Computed values

Crystal; Case; Theory; Remark; Result
reaction of the F⁻ anion with GeF3–SnH3 (model compound for GeSn) that cleaves the Ge–Sn linkage in water; 1 M etchant, 3 more waters treated explicitly, associative channel; ωB97M-V/SMD//B3LYP-D4; this method missed its lab check; "TS4 Gibbs free energy w.r.t. reactants at infinite separation (Ge–O bond making, 25 °C) 116.4 kJ/mol; Gibbs energy of the fourth intermediate relative to the separated reactants (with the bond broken and a new group on the center, 25 °C) 78.6 kJ/mol; free energy ΔG of the fifth activated complex (2 hydrogen transfers) relative to the separate reactants at 25 °C 101.0 kJ/mol; G(product complex) − G(separated reactants) at 25 °C -3.0 kJ/mol"
H3O⁺-assisted Si–O scission of Si(NH2)2(OH)-OSiH3 (SiON cluster model) by HF in water; 1 M pre-complexed etchant, +3 explicit H2O, associative route; r²SCAN-D4/SMD//B3LYP-D4; "this method missed its lab check; in ωB97M-V/SMD it lies below a neighboring minimum, so is no barrier from that side"; "Gibbs free energy of the fourth transition state (2 H transfers) relative to the separated reactants at 25 °C -92.2 kJ/mol; TS5 Gibbs free energy w.r.t. reactants at infinite separation (H transfer, 25 °C) -89.6 kJ/mol"
aqueous cleavage of the B-N bond of B(NH2)(OH)-NHB(NH2)2 (a cluster model of boron nitride) by HF2⁻; 1 M etchant, 3 more waters treated explicitly, associative channel; LC-ωPBE-D3(BJ)/SMD//B3LYP-D4; this method missed its lab check; "fourth transition-state free energy with respect to infinitely separated reactants (boron–nitrogen bond cleavage, 25 °C) 39.2 kJ/mol; G(product complex) − G(separated reactants) at 25 °C -30.2 kJ/mol"
aqueous-phase attack of the HF2⁻ ion that cleaves the Si–N bond of SiF3-NHSi(OH)3 (a cluster representing silicon nitride); 1 M etchant, 3 more waters treated explicitly, associative channel; LC-ωPBE-D3(BJ)/SMD//B3LYP-D4; this method missed its lab check; "TS4 free energy referenced to the infinitely separated reactants (Si–N bond rupture and H transfer, 25 °C) -30.7 kJ/mol; G(product complex) − G(separated reactants) at 25 °C -82.9 kJ/mol"
the aqueous cleavage of the Si-N bond of Si(NH2)3-NHSiF3 (a cluster model of silicon nitride) by HF with H3O⁺; 3 further explicit waters, etchant at 1 mol/L, its parts already together, associative path; ωB97M-V/SMD//B3LYP-D4; this method missed its lab check; "TS4 Gibbs free energy w.r.t. reactants at infinite separation (Si–F bond making, 25 °C) -57.6 kJ/mol; G_rel of the 4th intermediate (adduct, 25 °C, separated reactants as reference) -167.7 kJ/mol; free energy ΔG of the fifth activated complex (2 hydrogen transfers) relative to the separate reactants at 25 °C -75.2 kJ/mol; relative free energy ΔG of the adduct IM5 at 25 °C (separated reactants taken as zero) -96.5 kJ/mol; Gibbs free energy of TS6 (Si-N bond cleavage) relative to the separated reactants at 25 °C -94.1 kJ/mol; G(product complex) − G(separated reactants) at 25 °C -188.9 kJ/mol"
reaction of HF with Si(NH2)3–NHSi(CH3)3 (model compound for SiCN) that cleaves the Si–N linkage in aqueous solution; 1 M etchant, 3 more waters treated explicitly, associative channel; PBE0-D3(BJ)/SMD//B3LYP-D4; this method missed its lab check; "fourth transition-state free energy with respect to infinitely separated reactants (silicon–nitrogen bond cleavage, 25 °C) -14.5 kJ/mol; G(product complex) − G(separated reactants) at 25 °C -75.9 kJ/mol"
acid-promoted hydrolysis of the Si–C linkage in Si(OH)3–CH2SiH3 (model compound for SiC or SiCO) with aqueous H3O⁺; 3 more waters included explicitly, 1 mol dm⁻³ etchant, proceeds dissociatively; ωB97M-V/SMD//B3LYP-D4; "this method missed its lab check; no saddle was found, so a constrained structure stands in for it; probably too high, as the hydronium must stay beside the bond"; TS4 Gibbs free energy w.r.t. reactants at infinite separation (Si–O bond making, 25 °C) 129.1 kJ/mol
OH⁻-induced splitting of SiF3-SnH3 (SiGeSn model cluster) at its Si–Sn bond under aqueous conditions; 1 M etchant, 3 more waters treated explicitly, associative channel; ωB97M-V/C-PCM//B3LYP-D4; "this method missed its lab check; in ωB97M-V/SMD it lies below a neighboring minimum, so is no barrier from that side"; fourth transition-state free energy with respect to infinitely separated reactants (hydrogen transfer, 25 °C) -85.9 kJ/mol
breaking of the Si-N bond by F⁻(aq) in silicon nitride modeled as the cluster Si(OH)3-NH2; 1 further explicit water, etchant at 1 mol/L, associative path; ωB97M-V/SMD//B3LYP-D4; "this method missed its lab check; with so few waters the separated reactants lie too high, so the etchant seems too reactive"; "fourth transition-state free energy with respect to infinitely separated reactants (silicon–nitrogen bond cleavage, 25 °C) -0.7 kJ/mol; G(product complex) − G(separated reactants) at 25 °C -42.5 kJ/mol"
Si(OSiH3)2(NH2)-NHSiH3 + F⁻ reaction in water (Si–N cleavage, silicon oxynitride cluster model); 1 M etchant, 3 more waters treated explicitly, associative channel; ωB97M-V/C-PCM//B3LYP-D4; "this method missed its lab check; in ωB97M-V/SMD it lies below a neighboring minimum, so is no barrier from that side"; "fourth transition-state free energy with respect to infinitely separated reactants (hydrogen transfer, 25 °C) 49.8 kJ/mol; TS5 Gibbs free energy w.r.t. reactants at infinite separation (H transfer, 25 °C) 64.2 kJ/mol"
the aqueous cleavage of the Si-O bond of Si(OH)3-OSn(OH)3 (a cluster model of a silicate of Sn) by HF2⁻; 3 further explicit waters, etchant at 1 mol/L, associative path; ωB97M-V/SMD//B3LYP-D4; "this method missed its lab check; includes the metal's uptake of water; the metal may hold too few waters; forms with a further bridge, which can be much lower, were left out"; "TS4 free energy referenced to the infinitely separated reactants (Si–O bond rupture and H transfer, 25 °C) -23.6 kJ/mol; G(product complex) − G(separated reactants) at 25 °C -56.1 kJ/mol"
reaction in which HO2⁻ in water oxidizes the silicon–silicon bond of the Si model cluster SiH(SiH3)F-SiH3; microsolvated by 3 additional H2O, c(etchant) = 1 mol/L, oxidation in multiple steps; r²SCAN-D4/SMD//B3LYP-D4; this method missed its lab check; "Gibbs energy of the fourth transition state relative to the separated reactants (Si-O forms, Si-Si breaks, O-O breaks and H transfer, 25 °C) -35.8 kJ/mol; G(product complex) − G(separated reactants) at 25 °C -535.8 kJ/mol"